{"compound": "wurtzite AlN with Sc on 27.1% of the cation sites", "system": "(0001) film at 0% biaxial strain, one quasi-random Al35Sc13N48 cell", "method": "r2SCAN+rVV10", "remark": "not checked against measurements", "lattice constant a [Å]": 3.229, "lattice constant c [Å]": 5.007}
{"compound": "elementary step SiCH3* + * → CH3* + Si* on Cu(111)", "method": "rev-vdW-DF2", "remark": "not checked against measurements", "reaction energy (each species adsorbed separately) [eV]": 1.12}